Q: What does r2SCAN give for an O atom (bonded to 1 In, 1 Ga and 1 Zn; 3.29 Å from the defect) at an O vacancy holding two H (charge 0; as two H on metals; the missing O was bonded to 2 In and 1 Ga; nearest metals Ga at 1.8 Å, In at 2.3 Å, In at 2.4 Å, Ga at 3.2 Å and Ga at 3.4 Å) in low-density amorphous InGaZnO4 (5.24 g/cm³) (remark: not checked against measurements; a learned potential made the glass; with the core hole its sign may differ)?
A: The initial-state O 1s binding energy relative to the average for oxygen in the defect-free film is -0.56 eV and the initial-state O 1s core-level binding energy shift relative to the same atom in the defect-free structure is 0.03 eV.